Simulation summary

* LiI(110)/ZnSnAs2(110) interface, lattice match 2: r2SCAN+rVV10 work per unit area to separate the interface into two free surfaces 0.598 J/m2, shortest film–substrate distance 2.82 Å, interfacial dipole -0.414 eV
* PtSe2(0001)/AlInAs2(100) [zincblende (110)] interface: r2SCAN+rVV10 shortest film–substrate distance 3.21 Å, interfacial dipole 0.180 eV
* Cd(0001)–ZnWO4(010) interface: r2SCAN+rVV10 with HSE06 band edges electron barrier height 0.391 eV
* Fm-3m BaTe(100) on Pnma GeS(100), fit 2: r2SCAN+rVV10 work per unit area to separate the interface into two free surfaces 0.409 J/m2, shortest film–substrate distance 3.43 Å, interfacial dipole -0.382 eV
* bilayer SnF4: r2SCAN+rVV10 (remark: this method failed a lab check: normal stiffness) out-of-plane interlayer stiffness 150 GPa/nm
* BaSnO3(110)/Ba3W2O9(01-12) interface: r2SCAN+rVV10 work per unit area to separate the interface into two free surfaces 1.26 J/m2, shortest film–substrate distance 2.18 Å, interfacial dipole 0.340 eV
* Zn2SnO4(011) [spinel (111)]/ZnGa2O4(111) junction, lattice match 2: r2SCAN+rVV10 with HSE06 band edges valence band step from ZnGa2O4 to Zn2SnO4 -0.564 eV, conduction band step from ZnGa2O4 to Zn2SnO4 -2.17 eV
* InF3(10-11)/CaPdF6(10-11) junction, lattice match 3: r2SCAN+rVV10 with HSE06 band edges valence band step from CaPdF6 to InF3 -1.70 eV, conduction band step from CaPdF6 to InF3 0.305 eV
* KBr(100)/GeSe(100) junction: r2SCAN+rVV10 with HSE06 band edges valence band step from GeSe to KBr -2.05 eV, conduction band step from GeSe to KBr 2.13 eV
* LaOBr(001)/TiS3(001) interface: r2SCAN+rVV10 work per unit area to separate the interface into two free surfaces 0.224 J/m2, shortest film–substrate distance 3.43 Å, interfacial dipole 0.0143 eV
* SrCl2(111)/Sb2Te3(0001) junction: r2SCAN+rVV10 with HSE06 band edges valence band step from Sb2Te3 to SrCl2 -3.18 eV, conduction band step from Sb2Te3 to SrCl2 3.26 eV
* cubic C(110)/cubic BN(100) interface, lattice match 2: r2SCAN+rVV10 shortest film–substrate distance 1.41 Å
* AlO3Sc perovskite in Pnma, partner: Ni(111), face: (0 1 1): a learned potential, on a structure that it relaxed and DFT didn't work of adhesion to Ni(111) from a machine-learning potential (structure relaxed with the potential, not with DFT) 1.13 J/m2
* CaTiO3(010)/SrMoO4(001) interface: r2SCAN+rVV10 work per unit area to separate the interface into two free surfaces 1.35 J/m2, shortest film–substrate distance 2.18 Å, interfacial dipole 0.908 eV
* La(001)–YF3(001) interface: r2SCAN+rVV10 with HSE06 band edges electron barrier height 2.45 eV
* BaNbO3(111)/CaSnF6(01-12) interface: r2SCAN+rVV10 (remark: this method failed a lab check: work of separation) work per unit area to separate the interface into two free surfaces 3.53 J/m2
* B8C4Nb3TiV8 in Cmmm, partner: MgO(001): r²SCAN r²SCAN work of adhesion Wad with MgO(001) 2.41 J/m2
* Co on top of a-HfO2: r²SCAN (remark: a learned potential made the glass) electrode work function (WF) after interface cleavage 4.31 eV, work of separation W_sep without relaxation 2.12 J/m2
* SrSe(100)/RuSi(100) junction: r2SCAN+rVV10 with HSE06 band edges valence band step from RuSi to SrSe -1.03 eV, conduction band step from RuSi to SrSe 1.22 eV
* Fd-3m ScNi2(111) on Fm-3m CdF2(111), fit 2: r2SCAN+rVV10 (remark: this method failed a lab check: work of separation) work per unit area to separate the interface into two free surfaces 2.80 J/m2
* film of Ti2GaN(0001) on MgO(100): r2SCAN+rVV10 with HSE06 band edges (remark: this method failed a lab check: a barrier's change between two metals on one substrate) electron barrier height 2.54 eV, hole barrier height 4.16 eV
* t-ZrO2(100)/Ba2ZrS4(001) interface, lattice match 2: r2SCAN+rVV10 work per unit area to separate the interface into two free surfaces 0.698 J/m2, shortest film–substrate distance 2.63 Å, interfacial dipole 0.563 eV
* Rh(001) on LaAlO3(10−10) (rhombohedral perovskite structure): r2SCAN+rVV10 (remark: this method failed a lab check: a work of adhesion's change between two substrates) reversible work per unit area to separate the interface into two free surfaces 1.52 J/m2, work of adhesion (limited to the metal's work of cohesion) 1.52 J/m2, equilibrium contact angle 120 degrees
* Cmcm LaRh(010) on I-42d CdSnAs2(100), fit 2: r2SCAN+rVV10 (remark: this method failed a lab check: work of separation) work per unit area to separate the interface into two free surfaces 1.70 J/m2